First-principles data

compound & symmetry & case & method & remark & net p-electron spin within the atom's projector augmented-wave sphere [electrons] \\
\hline
GaN & - & pair made of a vacancy on the N sublattice and an In-for-Ga substitution, charge 0, spin 1/2, about Cs symmetry, nucleus: N with 4 Ga at 1.93 to 1.96 Å, 3.85 Å from the atom with the most spin, mean of 2 alike & hybrid DFT (HSE06) & - & 0.012 \\
AlN & - & pair made of a Ge-for-Al substitution and a Ge-for-Al substitution, charge +1, spin 1/2, about Cs symmetry, nucleus: N with 2 Ge at 1.82 to 2.20 Å and 2 Al at 1.87 Å, 2.2 Å from the atom with the most spin & hybrid DFT (HSE06) & this charge is never the stable one & 0.132 \\
monoclinic HfO2 & P21/c & S on O's site next to a vacancy of Hf, charge -1, spin 1/2, on the O site with 3 Hf at a mean 2.08 Å, about C1 symmetry, nucleus: O with 3 Hf at 2.06 to 2.11 Å, 3.11 Å from the atom with the most spin & hybrid DFT (HSE06) & this charge is never the stable one & 0.024 \\
α-Al2O3 & R-3c & Ca on Al's site next to Si on Al's site, charge -1, spin 1/2, about C1 symmetry, nucleus: O with 3 Al at 1.79 to 1.93 Å, 2.29 Å from the atom with the most spin & hybrid DFT (HSE06) & this charge is never the stable one & 0.070 \\
HfSiO4 & I41/amd, #141 & pair made of a N-for-O substitution and a F-for-O substitution, charge -1, spin 1/2, about Cs symmetry, nucleus: N with 1 Si at 1.63 Å and 2 Hf at 2.06 to 2.08 Å, part of the defect, 1.63 Å from the atom with the most spin & hybrid DFT (HSE06) & this charge is never the stable one & 0.044 \\
alpha-quartz SiO2 & P3221 & Mg on Si's site next to interstitial Li, charge +1, spin 1, about C2 symmetry, nucleus: O with 2 Si at 1.60 to 1.63 Å, 2.5 Å from the atom with the most spin, mean of 2 alike & hybrid DFT (HSE06) & the ground state is unsure & 0.057 \\
monoclinic ZrO2 & P21/c & Cl on O's site next to La on Zr's site, charge +1, spin 1/2, on the O site with 3 Zr at a mean 2.09 Å, about C1 symmetry, nucleus: O with 3 Zr at 2.03 to 2.18 Å, 2.65 Å from the atom with the most spin & hybrid DFT (HSE06) & this charge is never the stable one & 0.038 \\
cubic Y2O3 & Ia-3 & Zn on Y's site, charge +2, spin 3/2, on the Y site with 6 O at a mean 2.28 Å, about C3 symmetry, nucleus: O with 3 Y at 2.30 to 2.39 Å, with the most spin, mean of 3 alike & hybrid DFT (HSE06) & a lower, rearranged state exists; the ground state is unsure & 0.663 \\
ordered Hf0.5Zr0.5O2 & Pc, #7 & pair made of a vacancy on the O sublattice and a La-for-Hf substitution, polar orthorhombic phase, Hf and Zr in alternate (001) planes, charge -2, spin 1/2, on the O site with 2 Hf and 1 Zr at a mean 2.11 Å, about C1 symmetry, nucleus: O with 2 Hf at 2.06 to 2.16 Å and 1 Zr at 2.12 Å, 4.78 Å from the atom with the most spin & hybrid DFT (HSE06) & - & 0.006 \\
sinoite (Si2N2O) & - & pair made of a B-for-Si substitution and an Al-for-Si substitution, charge 0, spin 1, about C1 symmetry, nucleus: N with 1 B at 1.66 Å and 2 Si at 1.81 to 1.82 Å, 2.64 Å from the atom with the most spin & hybrid DFT (HSE06) & - & 0.523 \\